## FeCo5(10-10) slab (No. 164), thickness t = 10.2 Å
HSE06 results
remark: doubtful: the cells may differ in a second way, such as a distortion that only some of them made, so their differences needn't come from the stated change
N(E) within ~0.2 eV of EF: 0.246 states/eV per atom
spin polarization near the Fermi level: -1.90 %
largest local spin magnetic moment μ_spin: 3.149 μB

## Ti5WZn2 (I4/mmm), (100) surface, 9.0 Å film
HSE06 results
workfunction: 4.3 eV

## Mg2Sc2Co(101) slab (No. 139), thickness t = 12.3 Å
LDA results
total magnetic moment per atom: 0.0 Bohr magnetons per atom

## AgGaTe2 (No. 160)
r²SCAN results
N(E) within ~0.2 eV of EF: 0.203 states/eV per atom
Fermi-surface average of vF: 3.136 10⁵ m/s

## V3Ir (Fm-3m), (110) surface, 6.3 Å film
HSE06 results
calculated band gap Eg: 0.0 eV
measured: bulk V3Ir (A15, Pm-3n): band gap 0 eV (a metal, no gap)

## Ca2ScOsO6(010) slab (No. 14), thickness t = 11.2 Å
r2SCAN+D3(BJ)-ATM results
remark: not the ground state
ionization potential: 4.8 eV

## InAl4P2As3 (I-4m2)
r2SCAN0 results
calculated widest gap in the density of states around EF: 2.776 eV
calculated HOMO-LUMO energy gap ΔEHL: 2.776 eV

## Ca6La3AlGa2N3 (No. 12)
SG4 results
N(E) within ~0.4 eV of EF: 0.804 states/eV per atom

## Mg2ZnBN3 (No. 194), V_{B}^0, supercell of 42 atoms
HSE06 results
remark: doubtful
calculated widest gap in the density of states around EF: 1.438 eV

## La3FeC3(010) slab (No. 63), thickness t = 10.6 Å
PET-OMat-S (machine-learned potential) results
E_surf: 0.6 J/m2

## MgAu3Zn4(010) slab (No. 12), thickness t = 5.5 Å
BEEF-vdW results
workfunction: 4.5 eV

## Al5P2Sb3 (R3m), (11-20) surface, 8.3 Å film
HSE03 results
calculated direct band gap: 1.551 eV

## Bi3TeSe3(010) slab (No. 11), thickness t = 4.0 Å
r²SCAN results
mean nearest-neighbour (NN) spacing: 2.729 Å
slab thickness d between the centres of the outermost atoms: 2.674 Å
separation of the closest pair of atoms: 2.643 Å

## Ca2LaAl9 (No. 12), V_{Ca}^0, relative to the pure elements, supercell of 36 atoms
HSE06 results
remark: doubtful: it includes the strain energy of another functional's geometry
defect formation energy: 2.1 eV

## Si7C2Ge5 (No. 5), Ga_{Si} (site 2 of 4), 14.3% Ga doping
SCAN+rVV10 results
calculated HOMO-LUMO energy gap ΔEHL: 0.000 eV

## Fe3Ir (No. 166)
PBEsol+DMFT results
largest long-lived d-shell local moment in the paramagnetic state: 2.184 μB
highest instantaneous on-site magnetic moment of the d electrons: 2.562 μB

## HfNb3CN2 (No. 5), Si_{C}, 1/5 substitution
r2SCAN+SOC results
remark: doubtful: it includes the strain energy of another functional's geometry
substitutional energy: 4.1 eV

## Y3AsS2(100) slab (No. 71), thickness t = 3.9 Å
r²SCAN results
workfunction: 2.7 eV

## InAlAsSb (Pmn21), (100) surface, 15.1 Å film
HSE06 results
conduction band minimum below the vacuum level: 3.7 eV

## CsZnInP2 (C2/m)
HISS+SOC results
calculated direct band gap: 1.935 eV
harmonic average of the effective mass of holes over crystal directions: 0.677 mₑ

## SrCaZnP2(100) slab (No. 36), thickness t = 8.2 Å
HSE03 results
calculated direct band gap: 1.214 eV

## CaZn4Ge3 (No. 123), Si_{Ge} (8-fold site), 1/12 substitution
r²SCAN results
N(E) within ~0.4 eV of EF: 0.174 states/eV per atom

## Zr4Ta2C5 (No. 12)
r²SCAN results
cell parameter a: 5.708 Å
unit-cell parameter b: 9.755 Å
c lattice constant: 5.693 Å
ρ_calc: 8.829 g/cm³
mean nearest-neighbour (NN) spacing: 2.228 Å
angle between the a and c axes of the conventional cell: 111.0 degrees

## HfZrCS (No. 160), V_{Hf}^0, supercell of 28 atoms
HISS+SOC results
N(E) within ~0.4 eV of EF: 0.269 states/eV per atom

## CaAg3Ga3(010) slab (No. 11), thickness t = 6.5 Å
r²SCAN results
workfunction: 3.9 eV

## La6As2SeS3 (No. 12), V_{S}^0 (site 1 of 2), relative to the pure elements, supercell of 36 atoms
LDA results
remark: doubtful: it includes the strain energy of another functional's geometry
defect formation energy: 5.2 eV

## Ga2PSb (I-42d)
PET-OMat-S (machine-learned potential) results
E_f: -0.2 eV atom⁻¹

## Ta2VMoC2 (No. 156), C_{i}^0, relative to the pure elements, supercell of 24 atoms
r²SCAN results
defect formation energy: -0.2 eV

## Zr4InGeN2 (P-6m2)
PBEsol results
E_f: -1.3 eV atom⁻¹

## Ta2NbAsP2 (No. 38)
OFR2 results
remark: doubtful: it includes the strain energy of another functional's geometry
E_f: -0.9 eV atom⁻¹

## CaCo4Cu3O12 (No. 204), Ni_{Co}, 1/8 substitution
PBEsol results
N(E) within ~0.4 eV of EF: 0.666 states/eV per atom
spin polarization near the Fermi level: -18.41 %
total spin magnetic moment of the cell: 3.687 μB
largest local spin magnetic moment μ_spin: 0.376 μB

## NbW, film, in (111) orientation,, ≈7-Å-thick layer
AM05 results
workfunction: 2.9 eV